First-principles data

Calculations on the reaction [C8H10N]* + Hf(NMe2)4 → NMe2* + [C8H10N]Hf(NMe2)3* (Hf(NMe2)4 = tetrakis(dimethylamido)hafnium) at a full inhibitor layer of N,N-dimethylaniline (bound by PhNMe2 → C8H10N* + ½ H2; 1.9 per nm²) on Ru(0001) (clean surface) (A = 1.57 nm², P = 10 Pa) with transition-state theory on r2SCAN+rVV10 (remark: not checked against measurements; a structure isn't fully relaxed; from a constrained structure, not a true saddle; with estimated vibrations) yield a log₁₀ of the Arrhenius prefactor for the surface reaction starting from the adsorbed state, in s⁻¹, at 250 °C of 8.6 and a log10 of the surface reaction rate constant relative to the adsorbed state, k in s⁻¹, T = 250 °C of -28.2.

Calculations on the reaction [C5H9O2]* + Ru(tmm)(CO)3 → [C5H9O2]Ru(tmm)(CO)2* + CO (Ru(tmm)(CO)3 = tricarbonyl(trimethylenemethane)ruthenium) at a full inhibitor layer of pivalic acid (bound by tBuCOOH + OH* → C5H9O2* + H2O; 0.7 per nm²) on methylated amorphous SiO₂ with 2.8 Si-CH₃/nm² and 1.4 OH/nm² (model of SiOCH) (A = 1.45 nm², P = 10 Pa) with transition-state theory on r2SCAN+rVV10 (remark: not checked against measurements; an unconfirmed saddle; one patch of a glass that a learned potential made; the slab may have a lower form; with estimated vibrations) yield a log₁₀ of the Arrhenius prefactor for the surface reaction starting from the adsorbed state, in s⁻¹, at 250 °C of 13.1 and a log10 of the surface reaction rate constant relative to the adsorbed state, k in s⁻¹, T = 250 °C of -7.7.

With transition-state theory on r2SCAN+rVV10, we obtain for the reaction O-H* + Ru(tmm)(CO)3 → O-Ru(CO)3(tmm·H)* (Ru(tmm)(CO)3 = tricarbonyl(trimethylenemethane)ruthenium) at a full inhibitor layer of butylphosphonic acid (bound by BuPO3H2 + OH* → PC4H10O3* + H2O; 5.4 per nm²), less one molecule per cell, on a-Al₂O₃ slab with 7.2 surface OH per nm² (A = 1.11 nm², P = 10 Pa) (remark: not checked against measurements; from a constrained structure, not a true saddle; one patch of a glass that a learned potential made; the reference layer relaxed to a lower form; the slab has a lower form; with estimated vibrations) a log₁₀ of the Arrhenius prefactor for the surface reaction starting from the adsorbed state, in s⁻¹, at 250 °C of 12.0 and a log10 of the surface reaction rate constant relative to the adsorbed state, k in s⁻¹, T = 250 °C of -55.7.

Calculations on the reaction N-H* + Mo(MeCp)(CO)2(NO) → N-Mo(CO)2(NO)* + MeCpH (Mo(MeCp)(CO)2(NO) = dicarbonyl(methylcyclopentadienyl)(nitrosyl)molybdenum) at a full inhibitor layer of acetic acid (bound by AcOH + NH2* → C2H3O2* + NH3; 4.3 per nm²) on non-crystalline Si₃N₄ with 4.3 surface NH₂ and 4.3 surface NH per square nanometer (A = 1.16 nm², P = 10 Pa) with transition-state theory on r2SCAN+rVV10 (remark: not checked against measurements; its edge-sharing tetrahedra may be unusually reactive; one patch of a glass that a learned potential made; the slab has a lower form; with estimated vibrations) yield a log₁₀ of the Arrhenius prefactor for the surface reaction starting from the adsorbed state, in s⁻¹, at 250 °C of 11.7 and a log10 of the surface reaction rate constant relative to the adsorbed state, k in s⁻¹, T = 250 °C of -12.9.

With transition-state theory on r2SCAN+rVV10, we obtain for the reaction HfCp(OMe)3 → Hf(C5H5)(OMe)2* + OMe* (HfCp(OMe)3 = (cyclopentadienyl)trimethoxohafnium) at a full inhibitor layer of (dimethylamino)trimethylsilane (bound by SiMe3(NMe2) → SiC5H14N* + ½ H2; 2.0 per nm²) on W(110) (clean surface) (A = 1.48 nm², P = 10 Pa) (remark: not checked against measurements; from a constrained structure, not a true saddle; its electronic state is in doubt; the inhibitors move aside, over an unknown barrier; with estimated vibrations) a log₁₀ of the Arrhenius prefactor for the surface reaction starting from the adsorbed state, in s⁻¹, at 250 °C of 8.2 and a log10 of the surface reaction rate constant relative to the adsorbed state, k in s⁻¹, T = 250 °C of -11.1.